## V2MgAg2BaO8 [P-3, no. 147], (10-10) face, terminated by O (out of AgVO2) over AgVO (out of AgVO2) and O, from the bulk band edges
DFT (r2SCAN) results
ionization energy: 7.01 eV

## Ca2SiF8 [C2/m, no. 12], (110) face, terminated by F over Ca, from the bulk band edges
DFT (r2SCAN) results
ionization energy: 7.64 eV

## thiospinel Rh2CoS4 [Fd-3m, no. 227], (311) face, terminated by 3 S over S, from the bulk band edges
hybrid DFT (HSE06) results
ionization energy: 6.53 eV

## Sc3AuO6 [P-1, no. 2], (100) face, terminated by O over Sc, from the bulk band edges
DFT (r2SCAN) results
ionization energy: 5.76 eV

## tusionite (MnSnB2O6), (01-12) face, terminated by half a plane of O over half a plane of B2O2, half a plane of O and MnSn, from the bulk band edges
r²SCAN+U results
ionization energy: 7.11 eV

## Bi3GaO6 [Cmc21], (130) surface, ending in O over Bi2O, from the bulk band edges
DFT (r2SCAN) results
ionization energy: 5.57 eV

## KNiGa2(PO4)3·2H2O [C2/c], (110) surface, ending in O over H, half a plane of O and P, from the bulk band edges
r²SCAN+U results
ionization energy: 7.75 eV

## Pb2CrF7 [P21/c], (011) surface, ending in F over F, F, Cr, F, Pb and F, from the bulk band edges
r²SCAN+U results
ionization energy: 7.27 eV

## Ca2SrBa3Te6 [C2/m, no. 12], (11-2) face, terminated by Ca2SrBa3Te6 over Ca2SrBa3Te6, from the bulk band edges
r²SCAN+rVV10 results
ionization energy: 4.57 eV

## CaBa3Si2 [Ibam, no. 72], (011) face, terminated by Si over Ba, from the bulk band edges
DFT (r2SCAN) results
ionization energy: 2.75 eV

## HfCuTlS3 [Cmcm, no. 63], (021) face, terminated by S over Hf, from the bulk band edges
DFT (r2SCAN) results
ionization energy: 5.37 eV

## Al3Ba3P5 [R-3c, no. 167], (0001) face, terminated by 3 Ba over 3 P, from the bulk band edges
r²SCAN+rVV10 results
ionization energy: 3.62 eV

## Ge3Si [P-4m2], (101) surface, ending in 2 Ge over GeSi, from the bulk band edges
DFT (r2SCAN) results
ionization energy: 4.93 eV

## AgCuIn2Te2Se2 [C2], (110) surface, ending in Cu over Se, from the bulk band edges
hybrid DFT (HSE06) results
ionization energy: 5.55 eV

## rhombohedral lanthanum gallate, (10-14) face, terminated by O over LaGaO, from the bulk band edges
hybrid DFT (HSE06) results
ionization energy: 7.44 eV

## α-strontium aluminate, (001) face, terminated by Sr over O, from the bulk band edges
DFT (r2SCAN) results
ionization energy: 5.33 eV

## BiZrO4 [P-1], (010) surface, ending in 2 O over Bi, from the bulk band edges
DFT (r2SCAN) results
ionization energy: 5.79 eV

## cobalt orthoborate kotoite, (001) face, terminated by Co over 2 O, from the bulk band edges
r²SCAN+U results
ionization energy: 5.73 eV

## Mg4Bi2O9 [P-3c1, no. 165], (10-10) face, terminated by O over Mg2O, O, O and Bi2O, from the bulk band edges
DFT (r2SCAN) results
ionization energy: 6.89 eV

## BiCsGeS4 [P21/c, no. 14], (001) face, terminated by Cs over S, from the bulk band edges
hybrid DFT (HSE06) results
ionization energy: 4.29 eV

## Ni3Sb4O6F6 [I-43m, no. 217], (110) face, terminated by half a plane of Ni2F2 over Sb, from the bulk band edges
hybrid DFT (HSE06) results
ionization energy: 6.79 eV

## Ba2SiP2 [P21/c, no. 14], (001) face, terminated by Si over Ba, from the bulk band edges
hybrid DFT (HSE06) results
ionization energy: 3.04 eV

## GeSb4Se7 [P-3m1, no. 164], (0001) face, terminated by Se over Sb, Se and Sb, from the bulk band edges
hybrid DFT (HSE06) results
ionization energy: 5.16 eV

## RuInBa2O6 [P-3m1, no. 164], (0001) face, terminated by half a plane of In over 3 O, from the bulk band edges
DFT (r2SCAN) results
ionization energy: 4.75 eV